We ran DFT (LDA) on As1 Ga6 N5 [P31m] and found that its calculated band gap is 0.86 eV.